DFT results

compound & space group & system & theory & result & expt. \\
\hline
O$_3$PV & P4mm & at 5 GPa & DFT (PBE) & calculated band gap 0.00 eV & - \\
MnPS3 & C2/m & - & DFT-LDA & calculated band gap 0.44 eV & band gap = 3.0 eV (monoclinic) \\
O$_6$Sr$_2$TaZr & P4/mmm & - & r2SCAN meta-GGA & crystal density 6.575 g/cm³; average nearest-neighbor distance ⟨d$_{NN}$⟩ 2.201 angstrom; a 4.090 angstrom; cell parameter along the c axis 8.204 angstrom; avg. NN distance at the Sr site (12 neighbors) 2.895 angstrom & - \\
RuCoNiSi6 & Imm2 & - & PET-OMat-S (machine-learned potential) & bulk modulus B$_0$ 163 GPa & - \\
SnS & Cmcm & on the lattice of SnSe & r2SCAN+rVV10 & calculated band gap 1.06 eV & unstrained SnS (Pnma): band gap = 1.09 eV (300 K, indirect) \\
LiRhCuBi & F-43m & - & PW91 & density of electronic states g(E) within roughly 0.2 eV on either side of the Fermi level 0.596 states/eV per atom; ⟨v$_F$⟩ 5.151 10⁵ m/s & - \\
O$_2$Si & C2 & -2% biaxial strain in the (001) plane & Tersoff (force field) & E(ε) − E(0) 4.289 meV/atom; average in-plane normal stress (+ tensile, − compressive) -1.808 GPa & - \\
AlBN2 & R3m & -0.5% uniaxial strain along [0001] & DFT (PBEsol) & lowest Γ-point phonon frequency excluding acoustic modes (imaginary reported as negative) 300.5 cm⁻¹; average high-frequency dielectric constant 4.872; directionally averaged long-wavelength refractive index 2.207; signed birefringence (n$_ε$ − n$_ω$) -0.022 & - \\
Ge$_4$Ni$_3$Pt & Cmmm & - & DFT (PBEsol) & ΔH$_f$ -0.12 eV atom⁻¹ & - \\
Tl5VF9 & Pmc21 & - & r2SCAN meta-GGA & net magnetization 0.07 μB per atom & - \\
AgNiAlF6 & P321 & - & r2SCAN meta-GGA & net magnetization 0.22 μB per atom & - \\
GaO$_6$Sr$_2$V & P4/mmm & on the lattice of ScSr2VO6 & TPSS & calculated band gap 0.00 eV & - \\